Simulation summary

wurtzite GaN (P63mc), Cu on Ga's site, charge -1, spin 1/2, about Cs symmetry, nucleus: Ga with 4 N at 1.92 to 1.97 Å, 3.14 Å from the atom with the most spin by PBEsol on HSE06 geometries (remark: not a gapped ground state in this method; the isotropic part lacks core polarization) → isotropic hf interaction constant a of ⁶⁹Ga -20.6 MHz, ⁶⁹Ga anisotropic hyperfine parameter b (A∥ = a + 2b) 1.21 MHz